{"formula": "AuBe5-type UNi5", "xc": "LDA+SOC", "volume [Å³ per atom]": 12}
{"formula": "ordered SrAuIn0.5Ga2.5", "sg": "C2", "xc": "hybrid DFT (HSE06)", "volume [Å³ per atom]": 22}
{"formula": "CaHgPH", "sg": "P63mc", "xc": "DFT (PBEsol)", "volume [Å³ per atom]": 18}
{"formula": "TiRu2MoN4", "sg": "P-3m1", "case": "under an applied pressure of 9 GPa", "xc": "mBEEF", "volume [Å³ per atom]": 10}